We ran MACE-MPA-0 (machine-learned potential) on NbVW (space group P3m1) and found that its Hill-averaged shear modulus GH is 67.34 GPa, its aggregate Young's modulus Y (VRH) is 184.5 GPa, its C11 is 310.0 GPa, its C12 is 182.7 GPa, its C13 is 205.5 GPa and its C33 is 324.7 GPa.